Calculated properties

LAK on r²SCAN geometries gives an O atom (bonded to 2 In, 1 Ga and 1 Zn at 2.02 to 2.24 Å) in non-crystalline InGaZnO₄ formed by cooling at 270 kelvin per picosecond (no defects, quench #3) (remark: such values missed their lab check; a learned potential made the glass) a C_Q(¹⁷O) of -2.25 MHz.